Calculated properties

* gallium nitride, lead dopant on a gallium site, charge 0, spin 1/2, about C3v symmetry, nucleus: Pb with 4 N at 2.23 to 2.25 Å, part of the defect, 2.25 Å from the atom with the most spin: r²SCAN on HSE06 geometries (remark: the isotropic part lacks core polarization) isotropic ²⁰⁷Pb hyperfine coupling a 24043 MHz, b for ²⁰⁷Pb (A∥ = a + 2b) -3.31 MHz